Simulation summary

- GaN, interstitial hydrogen paired with arsenic incorporated on the nitrogen sublattice, charge 0, spin 1/2, about Cs symmetry, nucleus: N with 4 Ga at 1.93 to 1.97 Å, 1.97 Å from the atom with the most spin: hybrid DFT (HSE06) (remark: this charge is never the stable one) principal ¹⁴N hyperfine value (smallest in size) 29.0 MHz, principal ¹⁴N hyperfine value (middle in size) 29.3 MHz, principal ¹⁴N hyperfine value (largest in size) 37.6 MHz, core-polarization part of the isotropic ¹⁴N hyperfine coupling -2.23 MHz